Task: estimate the hybrid DFT (HSE06) result for interstitial N in monoclinic HfO2 in P21/c (net spin 0 μB at charge +1 and 1 μB at charge 0, in a metastable form at charge +1) (remark: a lower electronic state was found; from an extrapolated curve; such values missed their lab check).
Answer: energy released on relaxing charge state 0 from the equilibrium geometry of charge state +1 to its own 4.89 eV

Task: estimate the DFT (r2SCAN) result for a platinum substitutional in diamond cubic Si (total spin moment of 1 μB in the +1 charge state and 0 μB in the 0 charge state) (remark: the spin is unsure; such values missed their lab check).
Answer: energy released on relaxing charge state +1 from the equilibrium geometry of charge state 0 to its own 0.10 eV, Huang–Rhys factor in charge state +1, starting from the geometry of charge state 0 8.2, effective harmonic phonon energy of the q = +1 potential energy curve in the +1/0 configuration coordinate diagram 12 meV, energy released on relaxing charge state 0 from the equilibrium geometry of charge state +1 to its own 0.15 eV, Huang–Rhys factor in charge state 0, starting from the geometry of charge state +1 9.8 and effective harmonic phonon energy of the q = 0 potential energy curve in the +1/0 configuration coordinate diagram 16 meV

Q: What does hybrid DFT (HSE06) give for a vacancy of N in wurtzite GaN in P63mc (net spin 0 μB at charge +3 and 1 μB at charge +2) (remark: one charge is never the lowest (negative U); such values missed their lab check)?
A: The energy released on relaxing charge state +3 from the equilibrium geometry of charge state +2 to its own is 0.84 eV, the Huang–Rhys factor in charge state +3, starting from the geometry of charge state +2 is 37, the effective harmonic phonon energy of the q = +3 potential energy curve in the +3/+2 configuration coordinate diagram is 20 meV, the energy released on relaxing charge state +2 from the equilibrium geometry of charge state +3 to its own is 0.95 eV, the Huang–Rhys factor in charge state +2, starting from the geometry of charge state +3 is 38 and the effective harmonic phonon energy of the q = +2 potential energy curve in the +3/+2 configuration coordinate diagram is 22 meV.

Task: estimate the hybrid DFT (HSE06) result for the silicon self-interstitial in 4H-SiC (total spin moment of 1 μB in the +3 charge state and 0 μB in the +2 charge state) (remark: one charge is never the lowest (negative U); such values missed their lab check).
Answer: energy released on relaxing charge state +3 from the equilibrium geometry of charge state +2 to its own 0.37 eV, Huang–Rhys factor in charge state +3, starting from the geometry of charge state +2 4.6, effective harmonic phonon energy of the q = +3 potential energy curve in the +3/+2 configuration coordinate diagram 71 meV, energy released on relaxing charge state +2 from the equilibrium geometry of charge state +3 to its own 0.34 eV, Huang–Rhys factor in charge state +2, starting from the geometry of charge state +3 4.3 and effective harmonic phonon energy of the q = +2 potential energy curve in the +3/+2 configuration coordinate diagram 70 meV

Task: estimate the DFT (r2SCAN) result for interstitial K in alpha-quartz SiO2 in P3221 (net spin 1 μB at charge 0 and 0 μB at charge -1, in a metastable form at charge 0) (remark: one charge is never the lowest (negative U); such values missed their lab check).
Answer: energy released on relaxing charge state 0 from the equilibrium geometry of charge state -1 to its own 2.42 eV, Huang–Rhys factor in charge state 0, starting from the geometry of charge state -1 94, effective harmonic phonon energy of the q = 0 potential energy curve in the 0/-1 configuration coordinate diagram 23 meV, energy released on relaxing charge state -1 from the equilibrium geometry of charge state 0 to its own 1.80 eV, Huang–Rhys factor in charge state -1, starting from the geometry of charge state 0 57 and effective harmonic phonon energy of the q = -1 potential energy curve in the 0/-1 configuration coordinate diagram 27 meV

Task: estimate the hybrid DFT (HSE06) result for the nitrogen vacancy complexed with the silicon vacancy in β-Si3N4 (3-fold Si-coordinated N site, mean distance 1.73 Å, total magnetic moment 3 μB for q = +2 and 2 μB for q = +1) (remark: the same atoms are lower as another defect; the spin is unsure; such values missed their lab check).
Answer: energy released on relaxing charge state +2 from the equilibrium geometry of charge state +1 to its own 0.75 eV, Huang–Rhys factor in charge state +2, starting from the geometry of charge state +1 11, effective harmonic phonon energy of the q = +2 potential energy curve in the +2/+1 configuration coordinate diagram 56 meV, energy released on relaxing charge state +1 from the equilibrium geometry of charge state +2 to its own 0.71 eV, Huang–Rhys factor in charge state +1, starting from the geometry of charge state +2 10 and effective harmonic phonon energy of the q = +1 potential energy curve in the +2/+1 configuration coordinate diagram 57 meV

Q: What does DD-r2SCAN give for a phosphorus dopant on an oxygen site in InGaZnO4 in P2/m (cation-ordered structure, O site coordinated by 2 Ga + 2 Zn, average distance 2.03 Å, total magnetic moment 1 μB for q = 0 and 0 μB for q = -1, metastable configuration for q = -1) (remark: one charge is never the lowest (negative U); such values missed their lab check)?
A: The energy released on relaxing charge state 0 from the equilibrium geometry of charge state -1 to its own is 1.08 eV, the Huang–Rhys factor in charge state 0, starting from the geometry of charge state -1 is 50, the effective harmonic phonon energy of the q = 0 potential energy curve in the 0/-1 configuration coordinate diagram is 18 meV, the energy released on relaxing charge state -1 from the equilibrium geometry of charge state 0 to its own is 1.02 eV, the Huang–Rhys factor in charge state -1, starting from the geometry of charge state 0 is 48 and the effective harmonic phonon energy of the q = -1 potential energy curve in the 0/-1 configuration coordinate diagram is 17 meV.